First-principles data

transition-state theory on HSE06-D3(BJ)//r²SCAN+rVV10 predicts that BCl3 adsorbed on clean germanium (100) surface with p(2×2) ordering of buckled dimers (1.28 nm² periodic slab, gas held at 10 Pa) (remark: not checked against measurements; the adsorbed molecule has a nearly broken bond) has a lg θ<sub>eq</sub> for molecular adsorption at 250 °C, with no reactions considered of -2.1. harmonic free energies on r²SCAN+rVV10//rev-vdW-DF2 predicts that an adlayer of NH3 on Si-terminated Mo5Si3(110) (1.01 nm² cell) (remark: not checked against measurements; rough, and ignores reactions) has an equilibrium adsorbate coverage at 200 °C, p(NH<sub>3</sub>) = 10 Pa of 0.0 per nm², an equilibrium adsorbate coverage at 300 °C, p(NH<sub>3</sub>) = 10 Pa of 0.0 per nm² and an equilibrium adsorbate coverage at 400 °C, p(NH<sub>3</sub>) = 10 Pa of 0.0 per nm². r²SCAN predicts that interstitial F in TaN (space group P-6m2) (most stable site, F next to 3 Ta and 6 N) has a F Bader charge of -0.72 e and a volume of the F atom's Bader basin of 6.5 Å³. RPBE//r²SCAN+rVV10 gives the reaction Si(OH)(OtBu)3 → Si(OH)(OtBu)2* + OtBu* (Si(OH)(OtBu)3 = tris(tert-butoxy)(hydroxy)silane) on bare tungsten(110) (1.13 nm² supercell) (remark: r2SCAN+rVV10 missed its lab check on barriers; crowded by its periodic images; the adsorbed molecule has a nearly broken bond) an activation barrier relative to the adsorbed state of 0.11 eV. LAK on r²SCAN geometries gives an O atom (bonded to 2 Ga and 2 Zn; 2.98 Å from the defect) at an O vacancy holding two H (charge 0; as two H on metals; the missing O was bonded to 2 In and 1 Ga; nearest metals In at 1.8 Å, Ga at 2.1 Å, In at 2.4 Å, Ga at 3.1 Å and Zn at 3.4 Å) in amorphous indium gallium zinc oxide with an atomic ratio of In:Ga:Zn = 3:1:2 (remark: such values missed their lab check; a learned potential made the glass; includes a lasting rearrangement of the glass) a NQCC C_Q for ¹⁷O of -3.30 MHz. r²SCAN gives an H atom (neighbours Zn at 1.70 Å (which has 4 O); nearest O at 2.33 and 2.47 Å) with the most spin in its sphere at interstitial H (charge 0; as H on metal; nearest metals Zn at 1.7 Å, Ga at 2.5 Å, Ga at 2.8 Å, Ga at 2.9 Å and In at 2.9 Å) in amorphous indium gallium zinc oxide with an atomic ratio of In:Ga:Zn = 1:2:1 (remark: a learned potential made the glass; this form is never the stable one in HSE06) a N<sub>s</sub>↑ − N<sub>s</sub>↓ in the atom's PAW sphere of 0.262 electrons. PBE0-D3(BJ)/SMD//B3LYP-D4 predicts that the solution-phase reaction H<sub>3</sub>PO<sub>4</sub> + SiH<sub>2</sub>(SiH<sub>3</sub>)<sub>2</sub> → P(O)(OH)<sub>2</sub>(OSiH<sub>2</sub>SiH<sub>3</sub>) + SiH<sub>4</sub> (solvent: water) (in pure water, 1 M undissociated molecules, continuum solvation only) (remark: checked against only a few measurements) has a change in Gibbs energy on reaction at 25 °C of -49.0 kJ/mol. ωB97X-D3(BJ) gives gaseous TiMeCl⁺ (doublet, cation of: chloro(methyl)titanium) a zero-point energy E<sub>ZP</sub> of 0.948 eV, a harmonic wavenumber of the lowest-frequency vibration of 51 cm^-1 and a largest harmonic wavenumber of 3144 cm^-1. PBEsol + Boltzmann transport gives CaCu5-type SrCu5 (space group P6/mmm) (remark: the same calculation in r2SCAN missed its lab check) a ρ<sub>a</sub>(373 K), phonon-limited of 16.8 μΩ·cm, a ρ<sub>c</sub>(373 K), phonon-limited of 9.22 μΩ·cm and a direction-averaged phonon-limited resistivity at 373 K of 13.2 μΩ·cm. transition-state theory on rev-vdW-DF2//r²SCAN+rVV10 gives the reaction O-H* + SiH4 → O-SiH3* + H2 on amorphous SiO<sub>2</sub> with 4.1×10¹⁴ OH/cm² (1.45 nm² periodic slab, gas held at 10 Pa) (remark: this method missed its lab check on sticking probabilities; one patch of a glass that a learned potential made; the slab has a lower form) a log₁₀ of the net reaction rate per surface site (s⁻¹) at 150 °C, side reactions ignored of -12.0, a log₁₀ of the net reaction rate per surface site (s⁻¹) at 250 °C, side reactions ignored of -9.5, a log₁₀ of the net reaction rate per surface site (s⁻¹) at 350 °C, side reactions ignored of -7.8 and a log₁₀ of the net reaction rate per surface site (s⁻¹) at 450 °C, side reactions ignored of -6.6. r²SCAN predicts that an O atom (bonded to 1 In and 3 Zn; 2.72 Å from the defect) at an O vacancy holding one H (charge +1; as H on metal; the missing O was bonded to 2 In and 2 Zn; nearest metals In at 2.1 Å, Zn at 2.2 Å, In at 2.5 Å, Zn at 2.7 Å and Zn at 2.7 Å) in amorphous In-Zn oxide (In:Zn = 1:3) (remark: such values missed their lab check; a learned potential made the glass) has a NQCC C_Q for ¹⁷O of 3.01 MHz and a η<sub>Q</sub> of 0.09. LAK on r²SCAN geometries predicts that an O atom (bonded to 1 In and 3 Ga; 3.50 Å from the defect) at interstitial H (charge +1; as a hydroxyl; nearest metals Ga at 2.5 Å, Ga at 2.6 Å, In at 2.7 Å, Ga at 2.7 Å and In at 2.9 Å) in amorphous ternary oxide containing indium and gallium in a mole ratio of 1 to 2 (remark: such values missed their lab check; a learned potential made the glass; includes a lasting rearrangement of the glass) has a NQCC C_Q for ¹⁷O of 2.10 MHz.